Calculated properties

monoclinic HfO2, Hf-site Tc, net spin 0 μB at charge -3 and 1 μB at charge -4, in a metastable form at charge -3 | HISS + one-dimensional multiphonon theory with HSE06 coupling (remark: one charge is never the lowest (negative U); a lower electronic state was found; the repulsion is overstated; such values missed their lab check badly, and real capture can be far faster) | direct multiphonon electron capture cross-section at room temperature, charge state -3: 7.2e-23 cm²
4H-CSi, V_C, on the quasi-cubic site of C, net spin 0 μB at charge 0 and 1 μB at charge -1 | DD-r2SCAN + one-dimensional multiphonon theory with HSE06 coupling (remark: a lower electronic state was found; one charge is never the lowest (negative U); the carrier changes its orbital on the way; from an extrapolated curve; such values missed their lab check badly, and real capture can be far faster) | direct multiphonon electron capture cross-section at room temperature, charge state 0: 1.8e-16 cm²
InGaZnO4 (indium gallium zinc oxide) (space group P2/m), Se_O, with its cations ordered, on the O site with 1 Ga + 3 In neighbours at a mean 2.15 Å, net spin 1 μB at charge +1 and 0 μB at charge 0, in a metastable form at charge +1 | HISS + one-dimensional multiphonon theory with HSE06 coupling (remark: one charge is never the lowest (negative U); from an extrapolated curve; other routes probably dominate; such values missed their lab check badly, and real capture can be far faster) | hole capture cross section by direct multiphonon emission at room temperature for the defect in charge state 0: 4.5e-17 cm²
beta-N4Si3, Os_Si, net spin 1 μB at charge +1 and 0 μB at charge 0 | HSE06 + one-dimensional multiphonon theory (remark: from an extrapolated curve; such values missed their lab check badly, and real capture can be far faster) | hole capture cross section by direct multiphonon emission at room temperature for the defect in charge state 0: 1.5e-20 cm² | hole capture cross section by direct multiphonon emission at 150 K for the defect in charge state 0: 1.3e-20 cm² | hole capture cross section by direct multiphonon emission at 450 K for the defect in charge state 0: 2.3e-20 cm² | hole capture coefficient Cp at room temperature by direct multiphonon capture, initial charge state 0: 1.8e-13 cm³/s | Ea of the hole-capture cross-section σp(T) around 300 K (initial charge state q = 0): 0.02 eV
wurtzite GaN (space group P6_3mc), V_Ga–Sc_Ga pair, net spin 2 μB at charge +1 and 3 μB at charge 0 | DD-r2SCAN + one-dimensional multiphonon theory with HSE06 coupling (remark: may be a broken-symmetry spin state; the spin is unsure; the pair isn't bound at some charges; other routes probably dominate; such values missed their lab check badly, and real capture can be far faster) | hole capture cross section by direct multiphonon emission at room temperature for the defect in charge state 0: 1.5e-17 cm²
low quartz (O2Si), V_O–Hf_Si pair, net spin 1 μB at charge +1 and 0 μB at charge 0 | HISS + one-dimensional multiphonon theory with HSE06 coupling (remark: one charge is never the lowest (negative U); such values missed their lab check badly, and real capture can be far faster) | hole capture cross section by direct multiphonon emission at room temperature for the defect in charge state 0: 5.4e-20 cm²
diamond cubic Si (space group Fd-3m), Pt_Si–Ga_Si pair, net spin 0 μB at charge +1 and 1 μB at charge 0 | HSE06 + one-dimensional multiphonon theory (remark: from an extrapolated curve; other routes probably dominate; such values missed their lab check badly, and real capture can be far faster) | direct multiphonon electron capture cross-section at room temperature, charge state +1: 8.4e-23 cm² | direct multiphonon electron capture cross-section at 450 K, charge state +1: 1.3e-20 cm² | electron capture coefficient Cn at room temperature by direct multiphonon capture, initial charge state +1: 1.7e-15 cm³/s | thermal activation energy of σn near 300 K, electron capture at q = +1: 0.35 eV
bixbyite In2O3 (space group Ia-3), vacancy of O next to a vacancy of O, net spin 1 μB at charge +3 and 0 μB at charge +2, in a metastable form at charge +3 | HISS + one-dimensional multiphonon theory with HSE06 coupling (remark: one charge is never the lowest (negative U); the pair isn't bound at some charges; from an extrapolated curve; such values missed their lab check badly, and real capture can be far faster) | direct multiphonon electron capture cross-section at room temperature, charge state +3: 4.5e-16 cm²
alpha-Al2O3, Ru_i, net spin 1 μB at charge -1 and 0 μB at charge -2 | r2SCAN + one-dimensional multiphonon theory with HSE06 coupling (remark: one charge is never the lowest (negative U); such values missed their lab check badly, and real capture can be far faster) | direct multiphonon electron capture cross-section at room temperature, charge state -1: 2.1e-16 cm²